Task: estimate the r2SCAN meta-GGA result for strontium samarium oxide (space group Fd-3m).
Answer: aa component of the lattice thermal conductivity tensor at 600 K (BTE with r2SCAN force constants) 5.58 W m⁻¹ K⁻¹, b-axis lattice thermal conductivity at 600 K from the Boltzmann transport equation with r2SCAN 5.58 W m⁻¹ K⁻¹, κL,c(600 K) from DFT (r2SCAN) + phonon BTE 5.58 W m⁻¹ K⁻¹, Λ50 at 600 K (phonon BTE, r2SCAN) 60.0 nm, isotropic average of the lattice thermal conductivity tensor at 600 K without isotopic disorder (phonon Boltzmann equation, r2SCAN meta-GGA) 5.63 W m⁻¹ K⁻¹ and τ_4ph⁻¹/τ_tot⁻¹ for heat-carrying modes (r2SCAN-BTE, T = 600 K) 8.2 %

Task: estimate the r2SCAN meta-GGA result for Y4Zr3O12 (yttrium zirconium oxide) (space group P-1).
Answer: aa component of the lattice thermal conductivity tensor at 600 K (BTE with r2SCAN force constants) 3.37 W m⁻¹ K⁻¹, b-axis lattice thermal conductivity at 600 K from the Boltzmann transport equation with r2SCAN 3.86 W m⁻¹ K⁻¹, κL,c(600 K) from DFT (r2SCAN) + phonon BTE 3.01 W m⁻¹ K⁻¹, Λ50 at 600 K (phonon BTE, r2SCAN) 24.4 nm, isotropic average of the lattice thermal conductivity tensor at 600 K without isotopic disorder (phonon Boltzmann equation, r2SCAN meta-GGA) 3.45 W m⁻¹ K⁻¹ and τ_4ph⁻¹/τ_tot⁻¹ for heat-carrying modes (r2SCAN-BTE, T = 600 K) 7.3 %

Task: estimate the r2SCAN meta-GGA result for aluminium vanadate (space group P-1).
Answer: aa component of the lattice thermal conductivity tensor at 600 K (BTE with r2SCAN force constants) 4.41 W m⁻¹ K⁻¹, b-axis lattice thermal conductivity at 600 K from the Boltzmann transport equation with r2SCAN 4.15 W m⁻¹ K⁻¹, κL,c(600 K) from DFT (r2SCAN) + phonon BTE 3.71 W m⁻¹ K⁻¹, Λ50 at 600 K (phonon BTE, r2SCAN) 28.0 nm, isotropic average of the lattice thermal conductivity tensor at 600 K without isotopic disorder (phonon Boltzmann equation, r2SCAN meta-GGA) 4.14 W m⁻¹ K⁻¹ and τ_4ph⁻¹/τ_tot⁻¹ for heat-carrying modes (r2SCAN-BTE, T = 600 K) 12.7 %

Task: estimate the r2SCAN meta-GGA result for GaSiO3 (space group P-31m).
Answer: aa component of the lattice thermal conductivity tensor at 600 K (BTE with r2SCAN force constants) 19.52 W m⁻¹ K⁻¹, b-axis lattice thermal conductivity at 600 K from the Boltzmann transport equation with r2SCAN 19.52 W m⁻¹ K⁻¹, κL,c(600 K) from DFT (r2SCAN) + phonon BTE 12.31 W m⁻¹ K⁻¹, Λ50 at 600 K (phonon BTE, r2SCAN) 101.7 nm, isotropic average of the lattice thermal conductivity tensor at 600 K without isotopic disorder (phonon Boltzmann equation, r2SCAN meta-GGA) 17.21 W m⁻¹ K⁻¹ and τ_4ph⁻¹/τ_tot⁻¹ for heat-carrying modes (r2SCAN-BTE, T = 600 K) 4.1 %

Task: estimate the r2SCAN meta-GGA result for strontium gallate (space group Pnma).
Answer: aa component of the lattice thermal conductivity tensor at 600 K (BTE with r2SCAN force constants) 2.53 W m⁻¹ K⁻¹, b-axis lattice thermal conductivity at 600 K from the Boltzmann transport equation with r2SCAN 3.85 W m⁻¹ K⁻¹, κL,c(600 K) from DFT (r2SCAN) + phonon BTE 2.23 W m⁻¹ K⁻¹, Λ50 at 600 K (phonon BTE, r2SCAN) 7.2 nm, isotropic average of the lattice thermal conductivity tensor at 600 K without isotopic disorder (phonon Boltzmann equation, r2SCAN meta-GGA) 2.88 W m⁻¹ K⁻¹ and τ_4ph⁻¹/τ_tot⁻¹ for heat-carrying modes (r2SCAN-BTE, T = 600 K) 8.5 %

Task: estimate the r2SCAN meta-GGA result for Al4TiO8 (aluminum titanium oxide) (space group C2/m).
Answer: aa component of the lattice thermal conductivity tensor at 600 K (BTE with r2SCAN force constants) 5.27 W m⁻¹ K⁻¹, b-axis lattice thermal conductivity at 600 K from the Boltzmann transport equation with r2SCAN 14.28 W m⁻¹ K⁻¹, κL,c(600 K) from DFT (r2SCAN) + phonon BTE 6.28 W m⁻¹ K⁻¹, Λ50 at 600 K (phonon BTE, r2SCAN) 9.8 nm, isotropic average of the lattice thermal conductivity tensor at 600 K without isotopic disorder (phonon Boltzmann equation, r2SCAN meta-GGA) 8.77 W m⁻¹ K⁻¹ and τ_4ph⁻¹/τ_tot⁻¹ for heat-carrying modes (r2SCAN-BTE, T = 600 K) 11.5 %